First-principles data

## Ti8AlGe2 in C2/m
DFT-r2SCAN results
average QTAIM atomic volume of Ti: 14.1 Å^3
average QTAIM atomic volume of Al: 21.7 Å^3
average QTAIM atomic volume of Ge: 23.8 Å^3

## Ca8Ga2Si in C2/m
DFT-r2SCAN results
average QTAIM atomic volume of Ca: 19.1 Å^3
average QTAIM atomic volume of Ga: 60.2 Å^3
average QTAIM atomic volume of Si: 60.0 Å^3

## ThBrF3 in Pnma
DFT-r2SCAN results
average QTAIM atomic volume of Th: 17.2 Å^3
average QTAIM atomic volume of Br: 30.9 Å^3
average QTAIM atomic volume of F: 13.0 Å^3

## SrPt3As in I4mm
DFT-r2SCAN results
average QTAIM atomic volume of Sr: 16.7 Å^3
average QTAIM atomic volume of Pt: 21.2 Å^3
average QTAIM atomic volume of As: 16.1 Å^3

## La4GeS2 in Cmcm
r2SCAN+rVV10 results
average QTAIM atomic volume of La: 26.6 Å^3
average QTAIM atomic volume of Ge: 38.5 Å^3
average QTAIM atomic volume of S: 27.8 Å^3

## YAgAu in P4/nmm
DFT-r2SCAN results
average QTAIM atomic volume of Y: 14.9 Å^3
average QTAIM atomic volume of Ag: 23.2 Å^3
average QTAIM atomic volume of Au: 25.4 Å^3

## Cs2Pd3ScF12 in R-3m
DFT-r2SCAN results
average QTAIM atomic volume of Cs: 40.5 Å^3
average QTAIM atomic volume of Pd: 13.9 Å^3
average QTAIM atomic volume of Sc: 8.0 Å^3
average QTAIM atomic volume of F: 15.4 Å^3

## Zr13Fe2 in P-1
DFT-r2SCAN results
average QTAIM atomic volume of Zr: 21.5 Å^3
average QTAIM atomic volume of Fe: 22.1 Å^3

## glaserite-type Rb3Lu(PO4)2
DFT-r2SCAN results
average QTAIM atomic volume of Rb: 24.7 Å^3
average QTAIM atomic volume of Lu: 11.8 Å^3
average QTAIM atomic volume of P: 2.7 Å^3
average QTAIM atomic volume of O: 16.5 Å^3

## Ca5In2N4 in Cmce
DFT-r2SCAN results
average QTAIM atomic volume of Ca: 14.8 Å^3
average QTAIM atomic volume of In: 25.4 Å^3
average QTAIM atomic volume of N: 19.8 Å^3

## Sc5Zn3 in P4/mmm
DFT-r2SCAN results
average QTAIM atomic volume of Sc: 15.3 Å^3
average QTAIM atomic volume of Zn: 26.8 Å^3

## Sr6AgN in C2/m
r2SCAN+rVV10 results
average QTAIM atomic volume of Sr: 38.4 Å^3
average QTAIM atomic volume of Ag: 61.0 Å^3
average QTAIM atomic volume of N: 23.3 Å^3

## Ba2MnTe3 in Pnma
r2SCAN+rVV10 results
average QTAIM atomic volume of Ba: 29.1 Å^3
average QTAIM atomic volume of Mn: 16.4 Å^3
average QTAIM atomic volume of Te: 47.8 Å^3

## ordered BaPd3Sb0.5P0.5 in R-3m
DFT-r2SCAN results
average QTAIM atomic volume of Ba: 26.8 Å^3
average QTAIM atomic volume of Pd: 21.5 Å^3
average QTAIM atomic volume of Sb: 24.4 Å^3
average QTAIM atomic volume of P: 14.9 Å^3

## MnNi9Sn2 in P4/mmm
DFT-r2SCAN results
average QTAIM atomic volume of Mn: 10.2 Å^3
average QTAIM atomic volume of Ni: 11.8 Å^3
average QTAIM atomic volume of Sn: 14.7 Å^3

## Ta2Al4C5 in R-3m
DFT-r2SCAN results
average QTAIM atomic volume of Ta: 11.2 Å^3
average QTAIM atomic volume of Al: 4.1 Å^3
average QTAIM atomic volume of C: 16.9 Å^3